When gaseous SeCl(OiPr) (name: chloro(isopropoxo)selenium) is calculated with binary-encounter-Bethe (BEB) theory on Hartree-Fock orbitals with an ωB97M-V threshold (remark: not checked against measurements), the total electron-impact ionization cross section at 70 eV is 15.8 Å², the total electron-impact ionization cross section at 100 eV is 15.5 Å², the total electron-impact ionization cross section at 200 eV is 12.2 Å², the total electron-impact ionization cross section at 500 eV is 7.16 Å² and the total electron-impact ionization cross section at 1000 eV is 4.33 Å².
When gaseous Te(SiH3)2 (name: bis(silyl)tellurium) is calculated with binary-encounter-Bethe (BEB) theory on Hartree-Fock orbitals with an ωB97M-V threshold (remark: not checked against measurements), the total electron-impact ionization cross section at 70 eV is 13.9 Å², the total electron-impact ionization cross section at 100 eV is 12.7 Å², the total electron-impact ionization cross section at 200 eV is 9.15 Å², the total electron-impact ionization cross section at 500 eV is 4.99 Å² and the total electron-impact ionization cross section at 1000 eV is 2.93 Å².
We ran binary-encounter-Bethe (BEB) theory on Hartree-Fock orbitals with an ωB97M-V threshold on gaseous CoH(CO)2 (name: dicarbonylhydridocobalt) (remark: not checked against measurements; its ionization threshold is unsure; Hartree-Fock's electronic state may differ from DFT's) and found that its total electron-impact ionization cross section at 70 eV is 7.90 Å², its total electron-impact ionization cross section at 100 eV is 8.18 Å², its total electron-impact ionization cross section at 200 eV is 7.26 Å², its total electron-impact ionization cross section at 500 eV is 4.76 Å² and its total electron-impact ionization cross section at 1000 eV is 3.04 Å².
We ran binary-encounter-Bethe (BEB) theory on Hartree-Fock orbitals with an ωB97M-V threshold on gaseous Ru(OH)4 (name: tetrahydroxoruthenium) (remark: not checked against measurements; Hartree-Fock's electronic state may differ from DFT's) and found that its total electron-impact ionization cross section at 70 eV is 11.0 Å², its total electron-impact ionization cross section at 100 eV is 11.4 Å², its total electron-impact ionization cross section at 200 eV is 9.90 Å², its total electron-impact ionization cross section at 500 eV is 6.27 Å² and its total electron-impact ionization cross section at 1000 eV is 3.92 Å².
When gaseous GaH(OH) (name: hydrido(hydroxo)gallium) is calculated with binary-encounter-Bethe (BEB) theory on Hartree-Fock orbitals with an ωB97M-V threshold (remark: not checked against measurements), the total electron-impact ionization cross section at 70 eV is 5.23 Å², the total electron-impact ionization cross section at 100 eV is 5.19 Å², the total electron-impact ionization cross section at 200 eV is 4.37 Å², the total electron-impact ionization cross section at 500 eV is 2.81 Å² and the total electron-impact ionization cross section at 1000 eV is 1.81 Å².
We ran binary-encounter-Bethe (BEB) theory on Hartree-Fock orbitals with an ωB97M-V threshold on gaseous Hf(SiH3)4 (name: tetrakis(silyl)hafnium) (remark: not checked against measurements; Hartree-Fock's electronic state may differ from DFT's) and found that its total electron-impact ionization cross section at 70 eV is 23.0 Å², its total electron-impact ionization cross section at 100 eV is 21.2 Å², its total electron-impact ionization cross section at 200 eV is 15.6 Å², its total electron-impact ionization cross section at 500 eV is 8.60 Å² and its total electron-impact ionization cross section at 1000 eV is 5.08 Å².
We ran binary-encounter-Bethe (BEB) theory on Hartree-Fock orbitals with an ωB97M-V threshold on gaseous NiCl2(cod) (name: dichloro(1,5-cyclooctadiene)nickel) (remark: not checked against measurements; Hartree-Fock's electronic state may differ from DFT's) and found that its total electron-impact ionization cross section at 70 eV is 26.4 Å², its total electron-impact ionization cross section at 100 eV is 25.9 Å², its total electron-impact ionization cross section at 200 eV is 20.9 Å², its total electron-impact ionization cross section at 500 eV is 12.5 Å² and its total electron-impact ionization cross section at 1000 eV is 7.70 Å².
We ran binary-encounter-Bethe (BEB) theory on Hartree-Fock orbitals with an ωB97M-V threshold on gaseous TiBr3 (name: titanium tribromide) (remark: not checked against measurements; its ionization threshold is unsure; Hartree-Fock's electronic state may differ from DFT's) and found that its total electron-impact ionization cross section at 70 eV is 14.5 Å², its total electron-impact ionization cross section at 100 eV is 13.7 Å², its total electron-impact ionization cross section at 200 eV is 10.4 Å², its total electron-impact ionization cross section at 500 eV is 5.93 Å² and its total electron-impact ionization cross section at 1000 eV is 3.56 Å².
We ran binary-encounter-Bethe (BEB) theory on Hartree-Fock orbitals with an ωB97M-V threshold on gaseous Zr(OMe)3(SMe) (name: (methanethiolato)trimethoxozirconium) (remark: not checked against measurements; Hartree-Fock's electronic state may differ from DFT's) and found that its total electron-impact ionization cross section at 70 eV is 23.1 Å², its total electron-impact ionization cross section at 100 eV is 22.8 Å², its total electron-impact ionization cross section at 200 eV is 18.4 Å², its total electron-impact ionization cross section at 500 eV is 11.0 Å² and its total electron-impact ionization cross section at 1000 eV is 6.71 Å².
When gaseous InH2(NH2) (name: amidodihydridoindium) is calculated with binary-encounter-Bethe (BEB) theory on Hartree-Fock orbitals with an ωB97M-V threshold (remark: not checked against measurements), the total electron-impact ionization cross section at 70 eV is 7.60 Å², the total electron-impact ionization cross section at 100 eV is 7.44 Å², the total electron-impact ionization cross section at 200 eV is 6.08 Å², the total electron-impact ionization cross section at 500 eV is 3.72 Å² and the total electron-impact ionization cross section at 1000 eV is 2.31 Å².
When gaseous Au(OH) (name: hydroxogold) is calculated with binary-encounter-Bethe (BEB) theory on Hartree-Fock orbitals with an ωB97M-V threshold (remark: not checked against measurements; Hartree-Fock's electronic state may differ from DFT's), the total electron-impact ionization cross section at 70 eV is 7.88 Å², the total electron-impact ionization cross section at 100 eV is 7.90 Å², the total electron-impact ionization cross section at 200 eV is 6.65 Å², the total electron-impact ionization cross section at 500 eV is 4.12 Å² and the total electron-impact ionization cross section at 1000 eV is 2.55 Å².
When gaseous Co(EtCp)H (name: (ethylcyclopentadienyl)hydridocobalt) is calculated with binary-encounter-Bethe (BEB) theory on Hartree-Fock orbitals with an ωB97M-V threshold (remark: not checked against measurements; its ionization threshold is unsure; Hartree-Fock's electronic state may differ from DFT's), the total electron-impact ionization cross section at 70 eV is 18.6 Å², the total electron-impact ionization cross section at 100 eV is 18.3 Å², the total electron-impact ionization cross section at 200 eV is 14.9 Å², the total electron-impact ionization cross section at 500 eV is 9.02 Å² and the total electron-impact ionization cross section at 1000 eV is 5.56 Å².
When gaseous SiCl2(NMe3) (name: dichloro(trimethylamine)silicon) is calculated with binary-encounter-Bethe (BEB) theory on Hartree-Fock orbitals with an ωB97M-V threshold (remark: not checked against measurements), the total electron-impact ionization cross section at 70 eV is 19.6 Å², the total electron-impact ionization cross section at 100 eV is 18.9 Å², the total electron-impact ionization cross section at 200 eV is 14.7 Å², the total electron-impact ionization cross section at 500 eV is 8.49 Å² and the total electron-impact ionization cross section at 1000 eV is 5.11 Å².
When gaseous SiCl2(OSiMe3) (name: dichloro(trimethylsiloxo)silicon) is calculated with binary-encounter-Bethe (BEB) theory on Hartree-Fock orbitals with an ωB97M-V threshold (remark: not checked against measurements), the total electron-impact ionization cross section at 70 eV is 21.1 Å², the total electron-impact ionization cross section at 100 eV is 20.5 Å², the total electron-impact ionization cross section at 200 eV is 16.1 Å², the total electron-impact ionization cross section at 500 eV is 9.37 Å² and the total electron-impact ionization cross section at 1000 eV is 5.65 Å².
We ran binary-encounter-Bethe (BEB) theory on Hartree-Fock orbitals with an ωB97M-V threshold on gaseous Ga(SH)3 (name: tris(sulfanyl)gallium) (remark: not checked against measurements) and found that its total electron-impact ionization cross section at 70 eV is 14.3 Å², its total electron-impact ionization cross section at 100 eV is 13.5 Å², its total electron-impact ionization cross section at 200 eV is 10.3 Å², its total electron-impact ionization cross section at 500 eV is 6.00 Å² and its total electron-impact ionization cross section at 1000 eV is 3.66 Å².
When gaseous CHClBrI (name: bromochloroiodomethane) is calculated with binary-encounter-Bethe (BEB) theory on Hartree-Fock orbitals with an ωB97M-V threshold (remark: not checked against measurements), the total electron-impact ionization cross section at 70 eV is 14.0 Å², the total electron-impact ionization cross section at 100 eV is 13.1 Å², the total electron-impact ionization cross section at 200 eV is 9.87 Å², the total electron-impact ionization cross section at 500 eV is 5.55 Å² and the total electron-impact ionization cross section at 1000 eV is 3.31 Å².